hydroxylated α-Al2O3(0001), with 15.3 bridging OH per nm², C atom (in a molecule with no bond to the surface; bonded to 3 H and N; one of 4 alike) of intact adsorbed Mo(NtBu)2(NMe2)2, coverage 0.73 per nm² by HSE06 ΔSCF on r2SCAN+rVV10 geometries (remark: not checked against measurements) → core-level C 1s binding-energy shift relative to C bonded to 3 H and N in gaseous Mo(NtBu)2(NMe2)2 -0.87 eV
hydroxyl-covered monoclinic ZrO2(-111) with a bridging OH density of 4.5 × 10¹⁴ cm⁻², C atom (in C7H10NZr; bonded to 3 H and N) of the adsorbed product of the step O-Zr(C5H5)(NMe2)2* → O-Zr(C5H5)(NMeCH2)* + HNMe2 (earlier: ZrCp(NMe2)3 binds at O-H and loses NMe2 as HNMe2), at a coverage of 0.75/nm² by PBEsol ΔSCF on r2SCAN+rVV10 geometries (remark: not checked against measurements; the product may have lower forms) → ΔBE(C 1s) relative to C bound to 3 H and N in CpZr(NMe2)3 vapor -0.76 eV
hydroxylated (-111) surface of monoclinic HfO2 (2.3 terminal OH/nm², 2.3 bridging OH/nm², 2.3 H2O/nm²), C atom (bonded to 2 H, O and C) of intact adsorbed EtOH, at a coverage of 0.76/nm² by HSE06 ΔSCF on r2SCAN+rVV10 geometries (remark: not checked against measurements) → ΔEB C 1s (ref. C bonded to 2 H, O and C in gaseous EtOH) -0.34 eV
β-Si3N4(0001) slab terminated by 6.0 OH and 6.0 NH per square nanometer of surface, C atom (in C12H33N4Zr; bonded to 3 H and C; C-C 1.53 Å; one of 3 alike) of reacted Zr(NEtMe)4 (turned into C12H33N4Zr (with H from the slab, on O)), at a coverage of 0.67/nm² by HSE06 ΔSCF on r2SCAN+rVV10 geometries (remark: not checked against measurements; the surface is metastable, as it has a lower form; other products may be lower) → C 1s BE shift relative to C bonded to 3 H and C in isolated gas-phase TEMAZ -0.08 eV